compound	symmetry	case	functional	calculated band-gap energy [eV]	experiment
ThB2O5	I-42d, #122	-	HSE06	5.57	-
Y4Cu2O9	P-42_1c, #114	-	r2SCAN+U	1.17	-
Zn3PCl2F	Pm, #6	-	r2SCAN	1.45	-
CuCdAlTe3	Cm, #8	-	HSE06	1.52	-
Mg2CdS3	P-3m1	-	HSE06	2.66	-
pararammelsbergite (nickel diarsenide)	-	-	HSE06	0.00	NiAs2 (β, rammelsbergite, marcasite type, Pnnm): band gap = 0.05 eV (ceramic, approximate thermal gap from 400-500 K data, sintered sample, resistivity versus temperature)
SrGaSbO	Pnma, #62	-	r2SCAN+rVV10	1.34	-
CaSn(SO4)3	R3, #146	-	r2SCANh	4.68	-
aragonite CaCO3	Pnma	start: r²SCAN	GW (G0W0 from r2SCAN)	8.00	-
Ag6Re2O8TeSe	P2_1, #4	-	HSE06	1.94	-
Sc6Ge7Br	Pmmn	-	r2SCAN+rVV10	0.00	-
CaBiZnO2(AsO4)	Pnma, #62	-	HSE06	4.57	-
Bi17CmSb6Se36	Pm	-	r2SCAN+rVV10	0.90	-
Rb4La4Ta6ReSbO28	P1, #1	-	r2SCANh	1.72	-
copper gallium telluride	Pna2_1, #33	-	HSE06	1.46	CuGaTe2 (chalcopyrite, I-42d): band gap = 1.24 eV (direct)
AlSi12C12NH	P3m1	-	r2SCAN+rVV10	0.81	-